{"formula": "w-aluminum nitride", "case": "interstitial carbon atom (C_i), charge +3, spin 1/2, about C3v symmetry, nucleus: N with 4 Al at 1.83 to 1.91 Å, 3.41 Å from the atom with the most spin, mean of 3 alike", "xc": "DFT-HSE06", "remark": "this charge is never the stable one; a lower, rearranged state exists", "isotropic ¹⁴N hfcc [MHz]": 2.02, "b(¹⁴N) in A∥ = a + 2b [MHz]": 0.40, "e²Qq/h (¹⁴N) [MHz]": 0.15, "quadrupolar asymmetry parameter η_Q": 0.67, "spin-up minus spin-down electron count in the atom's Voronoi cell [electrons]": 0.006, "s-projected spin magnetization within the atom's PAW sphere [electrons]": 0.001}
{"formula": "wurtzite gallium(III) nitride", "sg": "P63mc", "case": "nitrogen–boron defect pair (N_i–B_Ga), charge +2, spin 1/2, about Cs symmetry, nucleus: N with 1 B at 1.46 Å and 3 Ga at 1.94 to 2.07 Å, 2.41 Å from the atom with the most spin", "xc": "r2SCAN on HSE06 geometries", "remark": "in a test radical the isotropic part was over 25% off the all-electron value", "isotropic ¹⁴N hfcc [MHz]": 6.59, "b(¹⁴N) in A∥ = a + 2b [MHz]": 1.46}
{"formula": "beta-Si3N4", "sg": "P63/m", "case": "Sb on N's site, charge -3, spin 1/2, on the N site with 3 Si at a mean 1.74 Å, about C1 symmetry, nucleus: N with 3 Si at 1.71 to 1.82 Å, 4.61 Å from the atom with the most spin", "xc": "DFT-HSE06", "remark": "this charge is never the stable one", "isotropic ¹⁴N hfcc [MHz]": 11.3, "b(¹⁴N) in A∥ = a + 2b [MHz]": 1.17, "e²Qq/h (¹⁴N) [MHz]": -2.32, "quadrupolar asymmetry parameter η_Q": 0.29, "spin-up minus spin-down electron count in the atom's Voronoi cell [electrons]": 0.029, "s-projected spin magnetization within the atom's PAW sphere [electrons]": 0.004}
{"formula": "sinoite (disilicon dinitride oxide)", "case": "tin incorporated on the silicon sublattice (Sn_Si), charge -1, spin 1/2, about C1 symmetry, nucleus: N with 2 Si at 1.66 Å and 1 Sn at 2.07 Å, 2.07 Å from the atom with the most spin", "xc": "r2SCAN on HSE06 geometries", "remark": "this charge is never the stable one; in a test radical the isotropic part was over 25% off the all-electron value", "isotropic ¹⁴N hfcc [MHz]": 57.0, "b(¹⁴N) in A∥ = a + 2b [MHz]": 7.73}